Calculated properties

Calculations on AgRbBr4 (space group P2_1/c) with r²SCAN+rVV10 yield a calculated least direct gap of 0.99 eV.
Calculations on alpha-dipotassium ditelluride with r²SCAN+rVV10 yield a shear modulus of 8 GPa and a Young's modulus of 20 GPa.